First-principles data

compound & symmetry & system & functional & result \\
\hline
B1 zirconium mononitride & - & (001) surface plane, film thickness 11.4 Å & GGA-PBEsol & mean distance to the closest neighbouring atom 2.231 angstrom; extent of the slab's atomic coordinates along the surface normal 9.224 angstrom; minimum distance between any two atoms 2.166 angstrom \\
CaLiP & P-62m & (10-10) surface plane, film thickness 18.0 Å & HSE06@PBE & E$_{vac}$ − E$_{VBM}$ 3.30 eV \\
InScYN$_{3}$ & C2/m & (100) surface plane, film thickness 9.8 Å & GGA-PBEsol & E$_{vac}$ − E$_{VBM}$ 3.29 eV \\
ZrTiO$_{4}$ (zirconium titanate) & Pc & - & GGA-PBEsol & volume 10.8 A^3/atom \\